Simulation summary

compound & symmetry & case & method & result \\
\hline
an intermediate of the gas-phase ligand exchange Mo(N(CH3)2)4 + AlH3 → MoH(N(CH3)2)3 + AlH2(N(CH3)2) & - & singlet, with both the old and the new bonds & ωB97X-D3(BJ) (ωB97X-V for some structures) & entropy relative to the separated reactants at 298 K and 1 bar -176.8 J/(mol K) \\
hexagonal ruthenium & P6$_{3}$/mmc, no. 194 & Ti_Ru + B_i defect complex, 96-site supercell, pair separation 2.12 Å, 2 common host neighbors, B coordinated by 5 Ru & DFT-r2SCAN & shortest boron-ruthenium distance 1.99 angstrom \\